Ga(010) on a KBr(001) (rock salt type) substrate was studied in r²SCAN+rVV10 with HSE06 band edges, where its ΦBn equals 2.94 eV.